Formula; Symmetry; System; Method; Remark; Result
lanthanum-doped wurtzite Zn0.67Mg0.33O (12.5% of the cation sites) with 6.25% compensating cation vacancies; -; stress-free, one quasi-random Zn23Mg16La6O48 cell; r²SCAN+rVV10; -; "cell volume divided by the number of cation sites 24.57 Å3; unit-cell c/a ratio 1.545; mean u parameter 0.4106"
H loss from Ta(NH3)Cl4* to give Ta(NH2)Cl4* and H* on the N-terminated (10-11) facet of epsilon-TaN; -; -; optB88-vdW//rev-vdW-DF2; "this method puts whole depositions too far uphill; a bond is so stretched that an adsorbate may be little more than its pieces"; ΔEr (each adsorbed species calculated separately) -1.00 eV
Se–Ta pair (neutral atoms, isolated); -; lowest electronic state found, classical scattering by the repulsive part of the potential, Ta striking Se at rest, by laboratory energy; scalar-relativistic r²SCAN; not checked against measurements; "nuclear stopping cross section at 329 eV 665 eV Å²; nuclear stopping cross section at 987 eV 1270 eV Å²; nuclear stopping cross section at 3291 eV 2380 eV Å²; nuclear stopping cross section at 9874 eV 4010 eV Å²"
extra potassium atom in H-free silicon oxycarbide glass containing 9% C; -; charge +1, mean over cells; HSE06 on r²SCAN geometries; "not checked against measurements; the glass is a bond-switching model; a lower path may be missing"; Em for migration 10 Å away from the lowest-energy site 0.41 eV
Zr3Al; Pm-3m; vacant Al site; PBEsol + dilute-defect thermodynamics; not checked against measurements; low-temperature effective formation energy at exact stoichiometry 2.25 eV
gas-phase dissociative electron attachment e⁻ + AlMe2(OH2) → AlMe(OH2) + CH3⁻; -; -; PBE0-D3(BJ)//ωB97X-D3(BJ); not checked against measurements; thermochemical threshold at 0 K 2.26 eV
the gas-phase dissociative electron attachment e⁻ + acnac → CH3C(O)CHC(CH3)N + CH3⁻; -; parent molecule: the neutral radical of the 4-methylamino-3-penten-2-onato ligand; CCSD(T)//ωB97X-D3(BJ); not checked against measurements; thermochemical threshold at 0 K 2.99 eV
tetragonal (P42/nmc) phase of ZrO2 doped with Be on 9.38% of cation sites, with 4.69% of the O sites vacant for charge compensation; -; stress-free, one quasi-random Zr29Be3O61 cell; HSE06 on r²SCAN+rVV10 geometries; "not checked against measurements; the tetragonal cell is distorted, and is tetragonal only on average"; calculated electronic band gap (counting any defect levels) 5.53 eV